[BEEF-vdW] Mg₂SiGe₂ (Cm, #8): calculated energy band gap = 0.0 eV